Computed values

Q: What does r2SCAN+SOC give for SrCaAl4Pt2Pb2 in Amm2?
A: The mean atomic volume is 22.2 Å³/atom.

Q: What does DFT-r2SCAN give for cubic intermetallic TiV3Ru4 in No. 229 (remark: doubtful: the cells may be in different spin or electronic states, so their differences needn't come from the stated change)?
A: The near-Fermi-level density of states (DOS, window half-width ≈ 0.4 eV) is 0.935 states/eV per atom and the excess enthalpy over a mechanical mixture of Pm-3m VRu and Pm-3m TiRu is -11.53 meV/atom.

Q: What does DFT-r2SCAN give for orthorhombic tungsten vanadium tantalum carbide (WV2TaC4) in No. 25?
A: The near-Fermi-level density of states (DOS, window half-width ≈ 0.2 eV) is 0.456 states/eV per atom.

Task: estimate the DFT-HSE06 result for rhombohedral cadmium magnesium oxide (Cd2Mg5O7) in No. 160.
Answer: calculated bandgap energy 2.47 eV